Relaxed structures from a DFT study of Pb on Ge's site at the perfect screw dislocation in Ge (Fd-3m)

They can include metastable forms and reference structures, such as a clean host or a free molecule. Learned potentials proposed many of the starting structures, and made any amorphous part.

The defect in the dipole's cell (Ge575Pb, charge +2), relaxed in r2SCAN:
576
Lattice="21.2816 -19.7002 2.0054 20.7081 19.7002 -2.014 0 0 16.0607" pbc="T T T"
Ge 30.154 10.282 -0.956
Ge 13.863 6.896 -0.661
Ge 27.814 7.035 -0.706
Ge 13.868 9.355 -0.734
Ge 27.826 9.489 -0.734
Ge 16.187 10.187 -0.589
Ge 23.17 10.28 -0.555
Ge 16.19 12.646 -0.567
Ge 25.484 13.593 -0.601
Ge 18.549 6.128 -0.488
Ge 25.504 6.19 -0.523
Ge 20.861 6.973 -0.466
Ge 20.854 9.435 -0.523
Ge 23.166 12.745 -0.519
Ge 18.5 13.495 -0.492
Ge 25.503 3.728 -0.379
Ge 18.482 15.956 -0.372
Ge 23.204 2.883 -0.3
Ge 18.579 3.668 -0.334
Ge 20.786 16.813 -0.341
Ge 20.727 19.271 -0.096
Ge 14.187 -0.478 0.048
Ge 27.849 -0.431 0.043
Ge 16.444 0.372 -0.029
Ge 40.825 0.392 -0.046
Ge 5.841 0.476 0.07
Ge 36.172 3.573 0.051
Pb 32.264 3.806 0.116
Ge 25.741 -3.684 0.419
Ge 14.111 -2.941 0.378
Ge 30.057 0.502 0.356
Ge 5.722 2.924 0.357
Ge 28.055 -2.853 0.568
Ge 8.052 3.674 0.618
Ge 11.83 -3.873 0.673
Ge 8.047 6.153 0.725
Ge 11.818 -6.292 0.761
Ge 30.459 -6.97 0.863
Ge 10.359 9.42 1.002
Ge 9.457 -6.963 1.102
Ge 10.36 6.952 1.086
Ge 31.282 7.173 1.061
Ge 31.302 9.585 1.062
Ge 32.773 -6.163 1.206
Ge 12.694 10.194 1.224
Ge 32.758 -3.679 1.291
Ge 28.958 6.305 1.306
Ge 26.666 10.3 1.319
Ge 7.065 -2.768 1.434
Ge 12.753 2.795 1.4
Ge 15.048 6.098 1.394
Ge 17.364 9.385 1.432
Ge 24.343 9.47 1.441
Ge 26.668 12.768 1.36
Ge 15.005 13.493 1.407
Ge 35.084 -2.909 1.514
Ge 28.746 3.88 1.485
Ge 17.368 6.926 1.494
Ge 24.343 7.007 1.493
Ge 19.677 10.231 1.481
Ge 19.672 12.692 1.51
Ge 21.983 13.538 1.508
Ge 4.753 -3.637 1.552
Ge 15.069 3.636 1.552
Ge 22.031 6.161 1.553
Ge 21.959 15.998 1.637
Ge 10.757 -0.568 1.672
Ge 19.751 2.848 1.709
Ge 26.539 2.913 1.699
Ge 22.052 3.698 1.701
Ge 34.972 -0.436 1.759
Ge 26.62 0.441 1.95
Ge 37.308 0.356 1.896
Ge 17.538 -0.457 2.04
Ge 24.367 -0.413 2.018
Ge 2.298 0.435 1.959
Ge 12.972 0.368 1.964
Ge 19.839 0.392 1.993
Ge 6.982 -0.334 2.098
Ge 20.079 -16.851 2.23
Ge 37.17 2.804 2.17
Ge 22.373 -15.99 2.273
Ge 22.23 -3.71 2.311
Ge 17.594 -2.916 2.284
Ge 22.33 -13.53 2.421
Ge 19.95 -7.012 2.443
Ge 15.286 -3.752 2.387
Ge 24.534 -2.86 2.36
Ge 4.556 3.741 2.371
Ge 15.323 -13.661 2.533
Ge 17.646 -12.794 2.458
Ge 24.641 -12.687 2.501
Ge 17.641 -10.322 2.525
Ge 24.637 -10.225 2.542
Ge 19.96 -9.476 2.482
Ge 15.3 -6.209 2.531
Ge 22.264 -6.17 2.454
Ge 26.955 -6.925 2.621
Ge 10.623 -2.889 2.619
Ge 26.952 -9.383 2.684
Ge 29.301 -3.656 2.697
Ge 9.21 3.011 2.749
Ge 12.969 -9.479 2.759
Ge 12.985 -7.031 2.757
Ge 29.292 -6.129 2.813
Ge 32.263 3.913 2.848
Ge 9.109 0.603 3.037
Ge 30.074 0.64 3
Ge 32.452 6.32 3.011
Ge 30.132 10.355 3.121
Ge 33.976 -7.05 3.211
Ge 8.29 -6.114 3.186
Ge 11.55 6.113 3.163
Ge 8.31 -3.642 3.286
Ge 31.612 -2.881 3.331
Ge 11.557 3.642 3.311
Ge 13.863 9.394 3.282
Ge 27.817 9.512 3.326
Ge 30.03 3.061 3.374
Ge 13.871 6.928 3.357
Ge 27.81 7.051 3.363
Ge 16.188 10.206 3.412
Ge 16.181 12.668 3.423
Ge 25.481 13.58 3.405
Ge 36.268 -3.737 3.522
Ge 18.544 6.116 3.526
Ge 25.496 6.208 3.514
Ge 20.856 6.964 3.549
Ge 20.853 9.427 3.49
Ge 23.168 10.272 3.46
Ge 23.165 12.734 3.493
Ge 18.496 13.507 3.516
Ge 38.585 -2.916 3.643
Ge 3.552 -2.84 3.614
Ge 16.261 2.811 3.62
Ge 18.478 15.969 3.632
Ge 18.572 3.656 3.681
Ge 25.444 3.748 3.696
Ge 20.783 16.819 3.669
Ge 23.17 2.885 3.762
Ge 38.535 -0.456 3.865
Ge 27.956 -0.338 3.907
Ge 33.934 0.414 3.908
Ge 40.836 0.396 3.935
Ge 20.711 19.276 3.932
Ge 3.392 -0.395 3.957
Ge 20.997 -0.432 4.034
Ge 16.307 0.364 3.996
Ge 23.276 0.427 4.014
Ge 5.646 0.46 4.045
Ge 13.988 -0.491 4.1
Ge 18.806 -16.037 4.224
Ge 23.539 -16.811 4.253
Ge 18.759 -3.738 4.309
Ge 21.064 -2.889 4.289
Ge 31.746 -0.56 4.297
Ge 36.029 3.649 4.299
Ge 18.828 -13.578 4.441
Ge 21.147 -12.732 4.435
Ge 18.785 -6.199 4.445
Ge 25.742 -3.645 4.431
Ge 14.111 -2.938 4.394
Ge 5.732 2.923 4.367
Ge 25.813 -13.502 4.511
Ge 21.138 -10.267 4.49
Ge 23.457 -9.424 4.534
Ge 16.471 -7.035 4.522
Ge 23.452 -6.959 4.486
Ge 33.692 2.842 4.494
Ge 14.132 -12.799 4.628
Ge 16.472 -9.498 4.55
Ge 25.771 -6.115 4.585
Ge 28.057 -2.78 4.553
Ge 28.131 -12.685 4.688
Ge 14.154 -10.337 4.698
Ge 28.131 -10.228 4.706
Ge 11.776 -3.678 4.653
Ge 8.004 3.862 4.67
Ge 11.774 -6.155 4.769
Ge 8.005 6.28 4.753
Ge 30.467 -6.987 4.884
Ge 30.459 -9.448 4.96
Ge 10.365 9.426 5.017
Ge 10.357 6.966 5.094
Ge 31.299 7.074 5.063
Ge 31.323 9.513 5.066
Ge 9.442 -6.9 5.166
Ge 32.82 -6.292 5.207
Ge 32.827 -3.869 5.272
Ge 29.002 6.191 5.33
Ge 12.694 10.205 5.266
Ge 26.64 10.331 5.349
Ge 7.077 -2.813 5.419
Ge 12.766 2.756 5.447
Ge 15.047 6.085 5.405
Ge 17.363 9.383 5.433
Ge 26.646 12.787 5.391
Ge 15.02 13.469 5.423
Ge 35.104 -2.921 5.536
Ge 28.951 3.71 5.486
Ge 17.367 6.922 5.505
Ge 24.332 7.015 5.522
Ge 24.331 9.477 5.467
Ge 19.679 10.231 5.491
Ge 19.676 12.694 5.515
Ge 21.99 13.543 5.518
Ge 4.76 -3.659 5.554
Ge 15.078 3.617 5.572
Ge 22.022 6.167 5.576
Ge 21.97 16.005 5.642
Ge 9.077 0.552 5.677
Ge 19.73 2.85 5.739
Ge 26.648 2.925 5.689
Ge 22.025 3.706 5.743
Ge 35.179 -0.443 5.822
Ge 37.448 0.371 5.931
Ge 26.817 0.471 5.935
Ge 17.532 -0.463 6.008
Ge 6.862 -0.385 5.962
Ge 24.503 -0.395 6.027
Ge 2.3 0.433 6.017
Ge 19.814 0.392 5.986
Ge 12.852 0.323 6.13
Ge 20.013 -16.847 6.202
Ge 37.257 2.817 6.24
Ge 22.333 -15.999 6.258
Ge 22.246 -3.694 6.33
Ge 17.583 -2.919 6.292
Ge 22.326 -13.538 6.43
Ge 15.279 -3.763 6.407
Ge 24.557 -2.844 6.386
Ge 4.553 3.74 6.364
Ge 17.65 -12.764 6.476
Ge 24.641 -12.696 6.513
Ge 17.646 -10.301 6.543
Ge 19.965 -9.462 6.5
Ge 19.959 -6.999 6.462
Ge 15.298 -6.222 6.537
Ge 22.274 -6.157 6.472
Ge 15.328 -13.596 6.583
Ge 24.633 -10.235 6.555
Ge 26.952 -6.952 6.628
Ge 9.213 2.875 6.614
Ge 12.97 -9.492 6.741
Ge 26.958 -9.419 6.69
Ge 12.974 -7.031 6.72
Ge 29.273 -3.663 6.678
Ge 29.275 -6.136 6.818
Ge 10.622 -3.017 6.786
Ge 32.5 3.646 6.754
Ge 31.733 -0.608 6.94
Ge 32.517 6.126 6.925
Ge 10.722 -0.608 7.063
Ge 30.154 10.291 7.125
Ge 8.262 -6.092 7.239
Ge 31.628 -3.023 7.205
Ge 11.528 6.104 7.169
Ge 33.977 -7.038 7.274
Ge 11.516 3.632 7.292
Ge 27.817 7.048 7.336
Ge 13.869 9.354 7.291
Ge 27.822 9.5 7.312
Ge 8.266 -3.631 7.353
Ge 13.863 6.896 7.366
Ge 16.191 10.179 7.421
Ge 16.199 12.633 7.428
Ge 25.478 13.598 7.439
Ge 36.294 -3.775 7.52
Ge 30.19 2.901 7.454
Ge 18.546 6.132 7.546
Ge 25.51 6.199 7.522
Ge 20.849 9.439 7.511
Ge 23.164 10.286 7.484
Ge 23.161 12.75 7.516
Ge 18.505 13.491 7.527
Ge 3.572 -2.842 7.618
Ge 20.858 6.977 7.572
Ge 18.495 15.95 7.64
Ge 38.597 -2.924 7.662
Ge 16.269 2.819 7.651
Ge 18.569 3.672 7.709
Ge 25.521 3.739 7.697
Ge 20.796 16.81 7.677
Ge 33.881 0.327 7.816
Ge 23.217 2.889 7.761
Ge 38.562 -0.469 7.918
Ge 20.748 19.267 7.916
Ge 3.535 -0.393 7.974
Ge 20.98 -0.427 8.025
Ge 16.443 0.372 8.005
Ge 23.28 0.427 7.986
Ge 40.839 0.395 7.969
Ge 14.187 -0.478 8.082
Ge 27.857 -0.388 8.056
Ge 5.849 0.471 8.093
Ge 23.53 -16.807 8.244
Ge 18.862 -16.026 8.257
Ge 18.755 -3.731 8.321
Ge 21.061 -2.884 8.301
Ge 30.074 0.559 8.327
Ge 36.09 3.617 8.34
Ge 21.153 -12.726 8.445
Ge 25.755 -3.665 8.448
Ge 14.111 -2.943 8.411
Ge 5.733 2.921 8.368
Ge 18.838 -13.568 8.453
Ge 25.814 -13.502 8.53
Ge 21.143 -10.265 8.504
Ge 23.46 -9.424 8.547
Ge 16.463 -7.034 8.541
Ge 23.454 -6.963 8.501
Ge 18.78 -6.194 8.46
Ge 16.471 -9.497 8.572
Ge 25.774 -6.128 8.596
Ge 28.074 -2.821 8.592
Ge 33.779 2.745 8.601
Ge 8.058 3.671 8.638
Ge 14.143 -12.78 8.651
Ge 14.142 -10.31 8.72
Ge 28.128 -10.213 8.748
Ge 11.83 -3.874 8.707
Ge 28.125 -12.666 8.752
Ge 11.82 -6.294 8.797
Ge 8.048 6.149 8.751
Ge 30.464 -6.977 8.892
Ge 30.463 -9.443 8.974
Ge 31.366 6.941 9.036
Ge 10.358 9.412 9.031
Ge 10.36 6.947 9.114
Ge 31.362 9.418 9.054
Ge 9.46 -6.955 9.169
Ge 32.782 -6.184 9.236
Ge 32.79 -3.708 9.324
Ge 28.999 6.28 9.321
Ge 12.694 10.181 9.255
Ge 12.746 2.795 9.432
Ge 29.032 3.862 9.443
Ge 15.044 6.1 9.424
Ge 26.665 10.299 9.362
Ge 26.665 12.769 9.4
Ge 15.032 13.416 9.423
Ge 35.141 -2.998 9.537
Ge 7.06 -2.764 9.478
Ge 17.362 6.933 9.524
Ge 24.348 7.011 9.533
Ge 17.356 9.393 9.46
Ge 24.34 9.475 9.478
Ge 19.671 10.235 9.512
Ge 19.665 12.695 9.541
Ge 21.976 13.543 9.541
Ge 4.747 -3.633 9.588
Ge 15.059 3.638 9.585
Ge 22.034 6.164 9.59
Ge 10.753 -0.567 9.707
Ge 19.751 2.851 9.749
Ge 26.736 2.918 9.688
Ge 22.055 3.7 9.747
Ge 21.952 16.002 9.67
Ge 35.064 -0.563 9.778
Ge 37.364 0.348 9.928
Ge 24.387 -0.4 10.048
Ge 2.314 0.434 9.977
Ge 12.968 0.367 9.996
Ge 19.838 0.394 10.028
Ge 26.65 0.449 9.983
Ge 17.537 -0.459 10.073
Ge 6.976 -0.331 10.135
Ge 20.091 -16.845 10.205
Ge 37.397 2.81 10.207
Ge 22.383 -15.985 10.264
Ge 22.24 -3.702 10.34
Ge 17.591 -2.919 10.316
Ge 22.331 -13.526 10.443
Ge 15.283 -3.761 10.419
Ge 24.547 -2.849 10.389
Ge 4.575 3.742 10.379
Ge 17.66 -12.773 10.494
Ge 24.642 -12.685 10.526
Ge 19.967 -9.467 10.514
Ge 19.957 -7.004 10.473
Ge 22.271 -6.162 10.484
Ge 15.34 -13.616 10.595
Ge 17.649 -10.308 10.56
Ge 24.639 -10.223 10.569
Ge 26.96 -6.923 10.648
Ge 15.298 -6.221 10.563
Ge 26.954 -9.382 10.711
Ge 29.32 -3.657 10.718
Ge 10.619 -2.889 10.653
Ge 12.984 -9.504 10.788
Ge 12.983 -7.051 10.787
Ge 29.298 -6.131 10.838
Ge 9.201 3.01 10.78
Ge 32.635 3.591 10.899
Ge 30.116 0.589 10.968
Ge 32.573 6.076 10.977
Ge 9.104 0.603 11.073
Ge 30.178 10.25 11.117
Ge 33.981 -7.068 11.244
Ge 8.289 -6.114 11.236
Ge 11.546 6.111 11.195
Ge 8.307 -3.64 11.331
Ge 11.548 3.64 11.343
Ge 13.86 9.39 11.318
Ge 27.839 9.479 11.347
Ge 31.642 -2.904 11.352
Ge 30.252 2.983 11.37
Ge 13.867 6.925 11.391
Ge 27.847 7.015 11.388
Ge 25.474 13.583 11.437
Ge 36.329 -3.847 11.52
Ge 25.524 6.195 11.536
Ge 20.846 9.431 11.521
Ge 16.186 10.198 11.454
Ge 23.161 10.276 11.492
Ge 16.183 12.655 11.473
Ge 23.158 12.739 11.526
Ge 3.544 -2.836 11.649
Ge 16.252 2.811 11.65
Ge 18.537 6.123 11.557
Ge 20.851 6.969 11.579
Ge 18.495 13.5 11.554
Ge 38.613 -2.945 11.665
Ge 18.56 3.66 11.71
Ge 25.55 3.733 11.682
Ge 18.478 15.96 11.675
Ge 20.78 16.817 11.709
Ge 23.24 2.886 11.769
Ge 38.592 -0.486 11.881
Ge 27.993 -0.351 11.928
Ge 34.095 0.226 11.899
Ge 3.386 -0.391 11.99
Ge 16.303 0.363 12.026
Ge 23.293 0.429 12.045
Ge 40.883 0.383 11.956
Ge 20.712 19.273 11.978
Ge 13.984 -0.495 12.131
Ge 21.008 -0.427 12.064
Ge 5.64 0.465 12.079
Ge 23.567 -16.81 12.245
Ge 18.966 -16.027 12.245
Ge 18.764 -3.736 12.338
Ge 21.071 -2.885 12.318
Ge 31.815 -0.572 12.262
Ge 36.318 3.635 12.262
Ge 14.107 -2.945 12.424
Ge 5.719 2.927 12.399
Ge 18.853 -13.57 12.471
Ge 25.816 -13.502 12.535
Ge 21.164 -12.721 12.466
Ge 21.15 -10.259 12.521
Ge 23.459 -6.955 12.515
Ge 18.79 -6.197 12.476
Ge 25.752 -3.645 12.457
Ge 16.482 -9.498 12.589
Ge 23.467 -9.418 12.563
Ge 16.475 -7.035 12.556
Ge 25.778 -6.114 12.613
Ge 28.071 -2.79 12.575
Ge 34.154 2.595 12.563
Ge 14.176 -12.797 12.67
Ge 28.132 -12.687 12.715
Ge 14.167 -10.339 12.742
Ge 28.13 -10.232 12.733
Ge 11.773 -3.69 12.681
Ge 7.994 3.861 12.702
Ge 11.776 -6.17 12.793
Ge 8.001 6.28 12.785
Ge 30.463 -6.999 12.912
Ge 30.457 -9.457 12.988
Ge 31.366 6.905 13.072
Ge 10.354 6.964 13.126
Ge 10.361 9.424 13.05
Ge 31.36 9.393 13.067
Ge 9.463 -6.973 13.175
Ge 32.815 -6.314 13.238
Ge 32.829 -3.898 13.305
Ge 12.69 10.202 13.303
Ge 15.043 6.084 13.438
Ge 29.032 6.15 13.363
Ge 26.65 10.317 13.363
Ge 26.651 12.775 13.409
Ge 35.169 -3.115 13.528
Ge 7.067 -2.803 13.451
Ge 12.758 2.755 13.478
Ge 29.063 3.672 13.483
Ge 17.362 6.924 13.541
Ge 24.339 7.007 13.536
Ge 17.359 9.387 13.478
Ge 24.336 9.47 13.486
Ge 19.675 10.232 13.527
Ge 15.017 13.451 13.486
Ge 4.752 -3.656 13.589
Ge 15.072 3.616 13.603
Ge 22.026 6.165 13.596
Ge 19.672 12.694 13.555
Ge 21.985 13.544 13.554
Ge 9.071 0.554 13.713
Ge 19.741 2.849 13.748
Ge 26.722 2.904 13.698
Ge 22.042 3.703 13.738
Ge 21.963 16.007 13.683
Ge 35.305 -0.713 13.772
Ge 37.496 0.331 13.93
Ge 17.532 -0.464 14.035
Ge 6.854 -0.377 13.998
Ge 19.815 0.392 14.011
Ge 26.852 0.45 13.967
Ge 24.523 -0.396 14.055
Ge 2.299 0.433 14.058
Ge 20.155 -16.857 14.206
Ge 12.848 0.322 14.159
Ge 37.527 2.806 14.192
Ge 22.428 -15.994 14.273
Ge 17.583 -2.92 14.32
Ge 15.277 -3.766 14.436
Ge 22.252 -3.692 14.358
Ge 24.564 -2.847 14.414
Ge 4.553 3.742 14.411
Ge 22.344 -13.535 14.458
Ge 17.674 -12.762 14.516
Ge 24.653 -12.691 14.542
Ge 19.976 -9.458 14.532
Ge 19.964 -6.996 14.492
Ge 22.28 -6.155 14.501
Ge 15.363 -13.616 14.62
Ge 17.66 -10.298 14.58
Ge 24.639 -10.232 14.585
Ge 15.296 -6.226 14.568
Ge 26.962 -9.419 14.72
Ge 12.971 -7.038 14.75
Ge 26.952 -6.954 14.658
Ge 29.268 -3.67 14.705
Ge 9.202 2.877 14.65
Ge 12.973 -9.5 14.768
Ge 29.274 -6.14 14.846
Ge 10.622 -3.02 14.811
Ge 31.718 -0.596 14.901
Ge 10.72 -0.611 15.091
Ge 34.194 2.477 15.079
Ge 32.505 6.287 15.136
Ge 8.267 -6.112 15.235
Ge 31.615 -3.007 15.217
Ge 11.526 6.104 15.202
Ge 33.971 -7.041 15.313
Ge 11.51 3.632 15.326
Ge 8.269 -3.645 15.363
Ge 36.289 -3.798 15.6
Ge 33.975 0.129 15.619
Ge 38.588 -2.934 15.706
Ge 3.566 -2.84 15.654
Ge 16.276 2.818 15.674
Ge 29.866 2.837 15.666
Ge 38.547 -0.478 15.959
Ge 3.527 -0.391 16.016
Ge 20.98 -0.429 16.049
Ge 23.281 0.423 16.007
Ge 19.056 -16.024 16.249
Ge 23.535 -16.808 16.302
Ge 18.757 -3.728 16.349
Ge 21.063 -2.885 16.328
Ge 18.869 -13.575 16.484
Ge 21.171 -12.72 16.478
Ge 21.151 -10.263 16.535
Ge 23.45 -6.968 16.532
Ge 18.784 -6.19 16.49
Ge 25.815 -13.499 16.565
Ge 16.478 -9.484 16.603
Ge 23.464 -9.426 16.578
Ge 16.469 -7.025 16.572
Ge 25.767 -6.141 16.627
Ge 14.146 -12.751 16.69
Ge 28.126 -12.664 16.785
Ge 14.15 -10.287 16.751
Ge 28.127 -10.211 16.781
Ge 30.462 -9.438 17.007
